DFT results

Crystal	Theory	Nearest-neighbour C_ads–W_surf distance [angstrom]	Nearest-neighbour N_ads–W_surf distance [angstrom]	C–N bond distance in the adsorbate [angstrom]
CN on the (110) surface of tungsten	rev-vdW-DF2	2.05	2.07	1.32